Computed values

HSE06 hybrid DFT run on In3Al3AsN4Sb [Cm, monoclinic] (remark: doubtful) finished: density of states N(E) averaged over approximately E_F ± 0.4 eV = 0.183 states/eV per atom
DFT (PBEsol) run on Ta5TiCN5 [P3m1] finished: density of states N(E) averaged over approximately E_F ± 0.4 eV = 0.418 states/eV per atom, Hill-averaged shear modulus G_H = 222.6 GPa, E_VRH = 546.2 GPa, stiffness matrix element C11 = 625.7 GPa, stiffness matrix element C12 = 197.6 GPa, stiffness matrix element C13 = 133.0 GPa
DFT-LDA run on NaTiFeBiO6 [R3, rhombohedral] finished: density of states N(E) averaged over approximately E_F ± 0.4 eV = 0.353 states/eV per atom, spin polarisation of the electronic states near the Fermi level = 21.77 %, maximum local spin moment = 3.250 μB
rev-vdW-DF2 run on Nb4C3N [Fmm2, orthorhombic] finished: density of states N(E) averaged over approximately E_F ± 0.4 eV = 0.654 states/eV per atom
DFT-LDA run on ordered Sc3Al0.5Ga0.5N [Fm-3m, cubic] finished: density of states N(E) averaged over approximately E_F ± 0.4 eV = 0.419 states/eV per atom, ω_max(Γ) of the simulation cell = 552.7 cm-1
DFT (PBEsol) run on Y2GeSe [R-3m, rhombohedral] finished: density of states N(E) averaged over approximately E_F ± 0.4 eV = 0.277 states/eV per atom
PBEsol+SOC run on FeNi2Te3 [R-3c, rhombohedral] finished: density of states N(E) averaged over approximately E_F ± 0.4 eV = 0.977 states/eV per atom, maximum local spin moment = 2.307 μB, maximum absolute m_orb over all atomic sites = 0.127 μB
revTPSS run on Hf2Ti2BiSb [I4mm, tetragonal] finished: density of states N(E) averaged over approximately E_F ± 0.4 eV = 0.720 states/eV per atom